LAK + Boltzmann transport with a constant mean free path predicts that LaPd2Ge2 [I4/mmm] (r2SCAN structure) (remark: the same calculation in r2SCAN missed its lab check) has an apparent carrier density from the size of the mean Hall coefficient at 295 K of 7.65 ×10²² cm⁻³ and a Hall mobility at 295 K per nm of mean free path of 0.662 cm²/(V s).
PBEsol + Boltzmann transport with a constant mean free path predicts that CsCl-type ZnAu (structure optimized with r2SCAN) (remark: the same calculation in r2SCAN missed its lab check; the lattice has imaginary phonons at 295 K in one or more functionals) has an apparent carrier density from the size of the mean Hall coefficient at 295 K of 14.9 ×10²² cm⁻³ and a Hall mobility at 295 K per nm of mean free path of 0.509 cm²/(V s).
r2SCAN + Boltzmann transport with a constant mean free path gives RhB [No. 194] (structure optimized with r2SCAN) (remark: this method missed its lab check; the bands' parts of the mean Hall coefficient nearly cancel, so unequal scattering could change even its sign) an apparent carrier density from the size of the mean Hall coefficient at 295 K of 5.43 ×10²² cm⁻³ and a Hall mobility at 295 K per nm of mean free path of 0.629 cm²/(V s).
r2SCAN + spin-orbit coupling + Boltzmann transport with a constant mean free path predicts that Pt11Zr9 [No. 87] (structure optimized with r2SCAN) (remark: the same calculation in r2SCAN missed its lab check; the mean Hall coefficient's sign depends on the scattering that is assumed) has an apparent carrier density from the size of the mean Hall coefficient at 295 K of 4.66 ×10²² cm⁻³ and a Hall mobility at 295 K per nm of mean free path of 0.476 cm²/(V s).
r2SCAN + spin-orbit coupling + Boltzmann transport with a constant mean free path gives GaV2C [No. 194] (structure optimized with r2SCAN) (remark: the same calculation in r2SCAN missed its lab check) an apparent carrier density from the size of the mean Hall coefficient at 295 K of 6.36 ×10²² cm⁻³ and a Hall mobility at 295 K per nm of mean free path of 0.825 cm²/(V s).
r2SCAN + Boltzmann transport with a constant mean free path predicts that Zr5ZnSn3 [P63/mcm] (r2SCAN structure) (remark: this method missed its lab check; so anisotropic that a polycrystal's value can lie far from the mean) has an apparent carrier density from the size of the mean Hall coefficient at 295 K of 2.04 ×10²² cm⁻³ and a Hall mobility at 295 K per nm of mean free path of 1.42 cm²/(V s).
r2SCAN + Boltzmann transport with a constant mean free path gives MoNiP [P-62m] (r2SCAN structure) (remark: this method missed its lab check) an apparent carrier density from the size of the mean Hall coefficient at 295 K of 1.08 ×10²² cm⁻³ and a Hall mobility at 295 K per nm of mean free path of 3.51 cm²/(V s).
r2SCAN + spin-orbit coupling + Boltzmann transport with a constant mean free path gives Al4Zr5 [No. 193] (structure optimized with r2SCAN) (remark: the same calculation in r2SCAN missed its lab check; so anisotropic that a polycrystal's value can lie far from the mean) an apparent carrier density from the size of the mean Hall coefficient at 295 K of 1.77 ×10²² cm⁻³ and a Hall mobility at 295 K per nm of mean free path of 1.78 cm²/(V s).
PBEsol + Boltzmann transport with a constant mean free path predicts that GaCuHf [No. 194] (structure optimized with r2SCAN) (remark: the same calculation in r2SCAN missed its lab check; the lattice has imaginary phonons at 295 K in one or more functionals) has an apparent carrier density from the size of the mean Hall coefficient at 295 K of 3.02 ×10²² cm⁻³ and a Hall mobility at 295 K per nm of mean free path of 2.02 cm²/(V s).
r2SCAN + Boltzmann transport with a constant mean free path gives body-centered cubic K (structure optimized with r2SCAN) (remark: this method missed its lab check) an apparent carrier density from the size of the mean Hall coefficient at 295 K of 1.31 ×10²² cm⁻³ and a Hall mobility at 295 K per nm of mean free path of 2.09 cm²/(V s).
PBEsol + Boltzmann transport with a constant mean free path predicts that Sn5Sr3 [No. 63] (crystal structure from r2SCAN, cell edges b, a, c in order of increasing length) (remark: the same calculation in r2SCAN missed its lab check) has an apparent carrier density from the size of the mean Hall coefficient at 295 K of 8.52 ×10²² cm⁻³ and a Hall mobility at 295 K per nm of mean free path of 0.231 cm²/(V s).
PBEsol + Boltzmann transport with a constant mean free path gives B2 MgLa (structure optimized with r2SCAN) (remark: the same calculation in r2SCAN missed its lab check) an apparent carrier density from the size of the mean Hall coefficient at 295 K of 7.27 ×10²² cm⁻³ and a Hall mobility at 295 K per nm of mean free path of 0.548 cm²/(V s).
LAK + Boltzmann transport with a constant mean free path gives Pd2B [Pnnm] (r2SCAN structure, axes c < a < b) (remark: the same calculation in r2SCAN missed its lab check; so anisotropic that a polycrystal's value can lie far from the mean) an apparent carrier density from the size of the mean Hall coefficient at 295 K of 7.49 ×10²² cm⁻³ and a Hall mobility at 295 K per nm of mean free path of 0.688 cm²/(V s).
r2SCAN + Boltzmann transport with a constant mean free path gives NiMo3B3 [No. 63] (structure optimized with r2SCAN, axes chosen so that c > b > a) (remark: this method missed its lab check) an apparent carrier density from the size of the mean Hall coefficient at 295 K of 2.64 ×10²² cm⁻³ and a Hall mobility at 295 K per nm of mean free path of 1.64 cm²/(V s).
PBEsol + Boltzmann transport with a constant mean free path gives B2 AuCd [Pm-3m] (r2SCAN structure) (remark: the same calculation in r2SCAN missed its lab check; the lattice has imaginary phonons at 295 K in one or more functionals; the mean Hall coefficient's sign depends on the scattering that is assumed) an apparent carrier density from the size of the mean Hall coefficient at 295 K of 14.8 ×10²² cm⁻³ and a Hall mobility at 295 K per nm of mean free path of 0.455 cm²/(V s).
r2SCAN + spin-orbit coupling + Boltzmann transport with a constant mean free path predicts that Ta2N [P-3m1] (r2SCAN structure) (remark: the same calculation in r2SCAN missed its lab check) has an apparent carrier density from the size of the mean Hall coefficient at 295 K of 11.0 ×10²² cm⁻³ and a Hall mobility at 295 K per nm of mean free path of 0.542 cm²/(V s).
LAK + Boltzmann transport with a constant mean free path gives Pt2LuSi2 [No. 139] (structure optimized with r2SCAN) (remark: the same calculation in r2SCAN missed its lab check) an apparent carrier density from the size of the mean Hall coefficient at 295 K of 4.36 ×10²² cm⁻³ and a Hall mobility at 295 K per nm of mean free path of 1.27 cm²/(V s).
PBEsol + Boltzmann transport with a constant mean free path predicts that Nb2C [No. 164] (structure optimized with r2SCAN) (remark: the same calculation in r2SCAN missed its lab check; the lattice has imaginary phonons at 295 K in one or more functionals) has an apparent carrier density from the size of the mean Hall coefficient at 295 K of 1.12 ×10²² cm⁻³ and a Hall mobility at 295 K per nm of mean free path of 2.76 cm²/(V s).